Q: What does PBEsol on r²SCAN+rVV10 geometries give for an m-ZrO$_{2}$ (111) slab in vacuum (P21/c, 3 cation layers) (lattice relaxed parallel to the surface, original as-cut areas, both faces bare) (remark: not checked against measurements)?
A: The surface formation energy (mean of both faces) is 1.16 J/m^2, the energy with respect to the bulk monoclinic (P21/c) phase is 597.4 meV per cation and the vacuum-level difference ΔE$_{vac}$ between the two sides (absolute value) is 0.00 eV.